DFT results

Within r2SCAN meta-GGA, an iron-on-tungsten substitution (next to 4 V and 4 W) in NbVW2 (F-43m, no. 216) (dopant: Fe, 6.25%) is found to have a unit-cell edge length a of 6.286 Å, an average nearest-neighbor distance at the 8-coordinate dopant site of 2.688 Å and a relative change in mean atomic volume of -1.054 %.

Within MEAM (force field), Co2Ni (I41/amd, no. 141) is found to have a G_VRH of 95.64 GPa, a Hill Young's modulus E_H of 248.7 GPa, an elastic stiffness constant C11 of 302.8 GPa, an elastic stiffness constant C12 of 164.2 GPa, an elastic stiffness constant C13 of 157.9 GPa and an elastic stiffness constant C33 of 299.5 GPa.

Within HSE06 hybrid DFT, IrB (iridium monoboride) (Cmcm, no. 63) is found to have a density of states within about 0.2 eV of the Fermi energy of 0.078 states/eV per atom.

Within TASK, a chlorine-on-oxygen substitution (site 2 of 3) in La2WO6 (P21/c, no. 14) (dopant: Cl, 8.33%) (remark: doubtful: differences from other cells or methods may come from unequal k-meshes, smearings or other settings) is found to have a largest atomic spin magnetic moment of 0.723 μB.

Zr2TaSi2 (P4/mbm, no. 127) was studied in r2SCAN meta-GGA (remark: doubtful: the average over energy may be far from the value at the Fermi level itself, and can even change the other way), where its density of states within about 0.4 eV of the Fermi energy equals 0.438 states/eV per atom.

a (100)-oriented BaPtGa surface (P4/nmm, no. 129) (t_film = 9.3 Å) was studied in HSE12s, where its theoretical energy band gap equals 0.00 eV.

Ti5GaSi2 (I4/mcm, no. 140) was studied in MGGAC, where its density of states within about 0.4 eV of the Fermi energy equals 1.026 states/eV per atom.

a (110)-oriented SrTcO3 surface (C2/m, no. 12) (t_film = 10.4 Å) was studied in r2SCAN meta-GGA, where its ionization energy equals 3.78 eV.